- Be2SiON2 [Pmc21]: DFT-r2SCAN ρ_calc 3.17 g/cm3, formation energy with respect to competing phases 27 meV atom⁻¹, E_coh 6.01 eV atom⁻¹
- SeOCl2 [P-1]: r²SCAN+D4 ΔH_f -0.57 eV atom⁻¹
- EuPtGe [P213]: DFT-r2SCAN net magnetic moment μ 2.32 μB/atom
- TlY5Se8 [I-4]: r²SCAN+rVV10 ΔH_f -1.96 eV atom⁻¹